DFT results

[PBE+D3] Bi2SeTe2, two-dimensional (2D) nanosheet (remark: doubtful: it includes the strain energy of another functional's geometry): formation energy = -0.24 eV per atom